Q: What does r²SCAN give for interstitial He in Pd7Al13 (Pm)?
A: The difference in total cell magnetic moment (with minus without one interstitial He atom) is 0.00 μB.

Task: estimate the r²SCAN result for the helium interstitial in hafnium carbodiimide (#15).
Answer: difference in total cell magnetic moment (with minus without one interstitial He atom) 0.00 μB

Q: What does r²SCAN give for interstitial He in Lu4Al2C5 (P2/m)?
A: The difference in total cell magnetic moment (with minus without one interstitial He atom) is 0.00 μB.

Q: What does r²SCAN give for the helium interstitial in Sc6Zr2WC8 (#162)?
A: The difference in total cell magnetic moment (with minus without one interstitial He atom) is 0.00 μB.

Task: estimate the r²SCAN result for the helium interstitial in NaAgAl2O4 (#7).
Answer: difference in total cell magnetic moment (with minus without one interstitial He atom) 0.00 μB

Task: estimate the r²SCAN result for interstitial He in Na2GeO3 (Cc).
Answer: difference in total cell magnetic moment (with minus without one interstitial He atom) 0.00 μB

Task: estimate the r²SCAN result for interstitial He in Zr7C3O6 (P-31m).
Answer: difference in total cell magnetic moment (with minus without one interstitial He atom) 0.00 μB

Q: What does r²SCAN give for the helium interstitial in Ca2Ta4C5 (#164)?
A: The difference in total cell magnetic moment (with minus without one interstitial He atom) is 0.00 μB.

Q: What does r²SCAN give for the helium interstitial in Ti7N8 (#225)?
A: The difference in total cell magnetic moment (with minus without one interstitial He atom) is 0.00 μB.

Task: estimate the revTPSS result for the helium interstitial in Sc4Zr2Nb4GeC8 (#10).
Answer: difference in total cell magnetic moment (with minus without one interstitial He atom) 0.00 μB

Q: What does r²SCAN give for the helium interstitial in Ta16Ni3Si4 (#89)?
A: The difference in total cell magnetic moment (with minus without one interstitial He atom) is 0.00 μB.

Task: estimate the r²SCAN result for the helium interstitial in Hf10Ge7 (#162).
Answer: difference in total cell magnetic moment (with minus without one interstitial He atom) 0.00 μB

Q: What does r²SCAN give for the helium interstitial in SrMg5Sn3N8 (#1)?
A: The difference in total cell magnetic moment (with minus without one interstitial He atom) is 0.00 μB.

Q: What does r²SCAN give for the helium interstitial in RbAlTaO3F3 (#46)?
A: The difference in total cell magnetic moment (with minus without one interstitial He atom) is 0.00 μB.

Q: What does r²SCAN give for the helium interstitial in Rh4Hf3Te4 (#215)?
A: The difference in total cell magnetic moment (with minus without one interstitial He atom) is 0.00 μB.

Q: What does r²SCAN give for the helium interstitial in EuRu2P2 (#139)?
A: The difference in total cell magnetic moment (with minus without one interstitial He atom) is 0.14 μB.